First-principles data

TiNbMoCu (F-43m), -0.5% biaxial strain in the (001) plane by HSEsol (remark: without LO-TO splitting) => highest zone-center phonon frequency 246 cm⁻¹
antiperovskite Sr3SnO (Pm-3m), -1.6% uniaxial strain along [001] by AM05 (remark: without LO-TO splitting) => highest zone-center phonon frequency 270 cm⁻¹
CsFeF₆ (R3̄m, rhombohedral) by MACE-MPA-0 (machine-learned potential) (remark: doubtful: it relaxed to a cell whose proportions differ from the given one's by over 8%; without LO-TO splitting) => highest zone-center phonon frequency 518 cm⁻¹
ordered ZnS₀.₂Te₀.₈ (I4̄, tetragonal) by PET-MAD-S 1.6 (machine-learned potential) (remark: without LO-TO splitting) => highest zone-center phonon frequency 280 cm⁻¹
MgPb₂SnTe₄ (C2/m, monoclinic), pressurized to 3 GPa by MACE-MPA-0 (machine-learned potential) (remark: without LO-TO splitting) => highest zone-center phonon frequency 192 cm⁻¹
CsTlIn₂Cl₄ (P2/m, monoclinic) by AM05 (remark: without LO-TO splitting) => highest zone-center phonon frequency 154 cm⁻¹
CoPt₂Pd₂ (I4mm, tetragonal) by PBEsol (remark: without LO-TO splitting) => highest zone-center phonon frequency 251 cm⁻¹
Zn₆MgS₆Se (R3m, rhombohedral) by PBEsol (remark: without LO-TO splitting) => highest zone-center phonon frequency 378 cm⁻¹